First-principles data

Task: estimate the GGA-PBE result for Ta4VB4 [No. 71].
Answer: density 12.95 g/cm³, E_hull (compound itself excluded from the hull) 41 meV atom⁻¹, atomization energy per atom 7.74 eV per atom and Fermi-level density of states 0.22 per eV per atom

Task: estimate the r2SCAN+U result for MnO [No. 31].
Answer: density 4.28 g/cm³ and E_hull (compound itself excluded from the hull) 54 meV atom⁻¹
As measured, MnO (manganosite, Fm-3m) has a density of 5.46 g/cm³.

Task: estimate the r2SCAN+rVV10 result for Cs2CaCl4 [No. 63].
Answer: density 3.08 g/cm³, E_hull (compound itself excluded from the hull) 17 meV atom⁻¹ and atomization energy per atom 3.86 eV per atom

Task: estimate the r²SCAN result for BaSmMn2O5 [No. 123].
Answer: density 6.70 g/cm³, E_hull (compound itself excluded from the hull) -63 meV atom⁻¹ and Fermi-level density of states 0.09 per eV per atom

Q: What does GGA-PBE give for Gd2Y3P4 [No. 12]?
A: The density is 5.19 g/cm³, the E_hull (compound itself excluded from the hull) is 0 meV atom⁻¹, the atomization energy per atom is 5.23 eV per atom and the Fermi-level density of states is 0.37 per eV per atom.

Q: What does r²SCAN give for ScGa2 [No. 191]?
A: The density is 5.84 g/cm³, the E_hull (compound itself excluded from the hull) is 12 meV atom⁻¹, the atomization energy per atom is 3.85 eV per atom and the Fermi-level density of states is 0.37 per eV per atom.

Q: What does r2SCAN+rVV10 give for Ra2P2PoS5 [P-1]?
A: The density is 5.16 g/cm³, the E_hull (compound itself excluded from the hull) is 48 meV atom⁻¹ and the atomization energy per atom is 4.04 eV per atom.

Q: What does r2SCAN+rVV10 give for TlFeTe2 [No. 12]?
A: The density is 6.97 g/cm³, the E_hull (compound itself excluded from the hull) is 7 meV atom⁻¹ and the atomization energy per atom is 3.26 eV per atom.